Computed values

According to DFT (r2SCAN), the Mössbauer hyperfine parameters of 151Eu in KEu(SeO4)2 [P-1, No. 2] has an isomer shift against EuF3 (Eu) of 0.8 mm/s.
At the DFT (r2SCAN) level, the 151Eu Mössbauer spectrum of CeEuNi2Sn4 [Amm2] shows an isomer shift against EuF3 (Eu) of -10.3 mm/s, a quadrupole coupling (Eu) of 6.57 mm/s, a field gradient Vzz (Eu) of 5.23 ×10²¹ V/m² and a field gradient's asymmetry (Eu) of 0.29.
At the r²SCAN+rVV10 level, the Mössbauer hyperfine parameters of 151Eu in Rb2CaEuP2 [P-4m2, No. 115] shows an isomer shift against EuF3 (Eu) of -8.2 mm/s, a quadrupole coupling (Eu) of 12.55 mm/s, a field gradient Vzz (Eu) of 9.98 ×10²¹ V/m² and a field gradient's asymmetry (Eu) of 0.00.
At the DFT (r2SCAN) level, the Mössbauer hyperfine parameters of 151Eu in EuAgTiO4 [Pbcm, No. 57] shows an isomer shift against EuF3 (Eu) of 1.0 mm/s.
At the DFT (r2SCAN) level, the 151Eu Mössbauer spectrum of Eu3Zn2Sb3O14 [R-3m] shows an isomer shift against EuF3 (Eu) of 0.7 mm/s.
At the DFT (r2SCAN) level, the Mössbauer hyperfine parameters of 151Eu in NaEu(SO4)2 [P21/m, No. 11] shows an isomer shift against EuF3 (Eu) of 0.1 mm/s.
According to DFT (r2SCAN), the Mössbauer hyperfine parameters of 151Eu in Li4EuN2 [I41/amd, No. 141] has an isomer shift against EuF3 (Eu) of -5.7 mm/s, a quadrupole coupling (Eu) of -13.82 mm/s, a field gradient Vzz (Eu) of -11.0 ×10²¹ V/m² and a field gradient's asymmetry (Eu) of 0.00.
According to DFT (r2SCAN), the Mössbauer hyperfine parameters of 151Eu in EuSc(BO3)2 [R-3, No. 148] has an isomer shift against EuF3 (Eu) of 1.2 mm/s.
According to DFT (r2SCAN), the Mössbauer hyperfine parameters of 151Eu in EuTmCuS3 [Cmcm, No. 63] has an isomer shift against EuF3 (Eu) of -12.8 mm/s, a quadrupole coupling (Eu) of -6.54 mm/s, a field gradient Vzz (Eu) of -5.20 ×10²¹ V/m² and a field gradient's asymmetry (Eu) of 0.96.
At the DFT (r2SCAN) level, the 151Eu Mössbauer spectrum of Ba2EuNbO6 [C2/c] shows an isomer shift against EuF3 (Eu) of 2.8 mm/s.
According to DFT (r2SCAN), the Mössbauer hyperfine parameters of 151Eu in LiEuBO3 [C2/m, No. 12] has an isomer shift against EuF3 (Eu) of -13.3 mm/s, a quadrupole coupling (Eu) of 21.93 mm/s, a field gradient Vzz (Eu) of 17.4 ×10²¹ V/m² and a field gradient's asymmetry (Eu) of 0.39.
At the DFT (r2SCAN) level, the Mössbauer hyperfine parameters of 151Eu in EuCo2Si2 [I4/mmm, No. 139] shows an isomer shift against EuF3 (Eu) of -5.5 mm/s, a quadrupole coupling (Eu) of -10.81 mm/s, a field gradient Vzz (Eu) of -8.60 ×10²¹ V/m² and a field gradient's asymmetry (Eu) of 0.00.